{"compound": "Cr1 F5 Mn1", "space_group": "C2/c, monoclinic", "system": "temperature: 300", "method": "Boltzmann equation in the hybrid HSE06", "mode-averaged relative phonon linewidth ⟨Γ/ω⟩ (HSE06 + BTE, 300 K) [%]": 6.78, "coherence (tunnelling) conductivity normalised to total κ_L at room temperature (HSE06 + BTE) [%]": 28.51}
{"compound": "Gd2 O5 Zr1", "space_group": "Cmcm, orthorhombic", "system": "temperature: 300", "method": "Boltzmann equation in the hybrid HSE06", "mode-averaged relative phonon linewidth ⟨Γ/ω⟩ (HSE06 + BTE, 300 K) [%]": 2.02, "coherence (tunnelling) conductivity normalised to total κ_L at room temperature (HSE06 + BTE) [%]": 3.52}
{"compound": "Cu1 Hg1 Mn2 O6", "space_group": "P-1, triclinic", "system": "temperature: 300, grain: 20", "method": "Boltzmann equation in the hybrid HSE06", "mode-averaged relative phonon linewidth ⟨Γ/ω⟩ (HSE06 + BTE, 300 K) [%]": 2.02, "coherence (tunnelling) conductivity normalised to total κ_L at room temperature (HSE06 + BTE) [%]": 11.26}
{"compound": "Fe1 O7 Sb1 Y2", "space_group": "Imma, orthorhombic", "system": "temperature: 300", "method": "Boltzmann equation in the hybrid HSE06", "mode-averaged relative phonon linewidth ⟨Γ/ω⟩ (HSE06 + BTE, 300 K) [%]": 6.78, "coherence (tunnelling) conductivity normalised to total κ_L at room temperature (HSE06 + BTE) [%]": 33.39}